With PBEsol ΔSCF on r2SCAN+rVV10 geometries, we obtain for an O atom (in O2Ru; bonded to Ru, and to Ru of the surface) of reacted RuO4 (split into O2Ru (on Ru) and 2 × O (on Ru)) on (2×2)-O_hcp/Ru(0001) at θ_O = 0.25 (at a coverage of 0.99/nm²) (remark: not checked against measurements; other products may be lower) an O 1s binding energy shift relative to O bonded to Ru in gas-phase RuO4 (work function of the adsorbate-free surface added) of -4.02 eV. Calculations on an O atom (bonded to 3 Al at 1.79 to 1.80 Å; 5.2 Å into the amorphous Al2O3 from the interface) in a stack of amorphous Al2O3 film on ZnO(11-20) with r2SCAN ΔSCF on HSE06 geometries (remark: atoms' shifts narrowly missed their lab check; one small model of the interface; includes this model's interface dipole) yield an O 1s XPS peak shift toward higher binding energy from the average position inside the ZnO of 1.06 eV.